Crystal  Case  Theory  Remark  Result
α-cristobalite SiO2(101) with 4.9 single silanols per nm²  reaction O-Ni(acac)* + H2S → O-Ni(SH)* + Hacac (co-reactant's ligand exchange; following O-H* + Ni(acac)2 → O-Ni(acac)* + Hacac; the grafted Ni is bonded to one O and one OH of the surface), 1.63 nm² cell  transition-state theory on HSE06-D3(BJ)//r²SCAN+rVV10  r2SCAN+rVV10 missed its lab check on barriers; the products lie above the transition state  log10 of the rate in s⁻¹ per unoccupied site for gas-phase reactant at 1 Torr crossing the barrier at 100 °C 4.1; log10 of the rate in s⁻¹ per unoccupied site for gas-phase reactant at 1 Torr crossing the barrier at 200 °C 3.6; log10 of the rate in s⁻¹ per unoccupied site for gas-phase reactant at 1 Torr crossing the barrier at 300 °C 3.4; log10 of the rate in s⁻¹ per unoccupied site for gas-phase reactant at 1 Torr crossing the barrier at 400 °C 3.2; lg(k/s⁻¹), adsorbed state → TS, at 100 °C 8.4; lg(k/s⁻¹), adsorbed state → TS, at 200 °C 9.2
2×1-reconstructed Ge(001), otherwise Cl-terminated  reaction Si3H8(g) → SiH(SiH3)2* + H* (dissociative adsorption) at the two atoms of one dimer (bare Ge and bare Ge), periodic surface cell, 2.56 nm²  transition-state theory on RPBE//r²SCAN+rVV10  r2SCAN+rVV10 missed its lab check on barriers  log10 of the rate in s⁻¹ per unoccupied site for gas-phase reactant at 1 Torr crossing the barrier at 300 °C -6.0; log10 of the rate in s⁻¹ per unoccupied site for gas-phase reactant at 1 Torr crossing the barrier at 400 °C -5.0; log10 of the rate in s⁻¹ per unoccupied site for gas-phase reactant at 1 Torr crossing the barrier at 500 °C -4.2
β-Si3N4(0001) with 6.0 NH2 and 6.0 NH per nm²  reaction Ta-N-H* + Si2Cl6 → Ta-N-Si(SiCl3)Cl2* + HCl (next cycle's ligand exchange; following N-H* + TaCl5 → N-TaCl4* + HCl and then N-TaCl4* + NH3 → N-TaCl3(NH2)* + HCl and then N-TaCl3(NH2)* + NH3 → N-TaCl2(NH2)2* + HCl and then N-TaCl2(NH2)2* + NH3 → N-TaCl(NH2)3* + HCl and then N-TaCl(NH2)3* + NH3 → N-Ta(NH2)4* + HCl; the grafted Ta is bonded to one NH of the surface; SiCl3 = trichlorosilyl), 1.50 nm² cell  transition-state theory on HSE06-D3(BJ)//r²SCAN+rVV10  r2SCAN+rVV10 missed its lab check on barriers; a higher saddle may lie on the way  log10 of the gas-surface reaction rate per available site (s⁻¹) at a reactant partial pressure of 1 Torr and 400 °C 2.5; log10(k_f/s⁻¹) at 100 °C starting from the adsorbed pre-reaction complex -2.5; log10(k_f/s⁻¹) at 200 °C starting from the adsorbed pre-reaction complex 0.8; log10(k_f/s⁻¹) at 300 °C starting from the adsorbed pre-reaction complex 2.9; log10(k_f/s⁻¹) at 400 °C starting from the adsorbed pre-reaction complex 4.4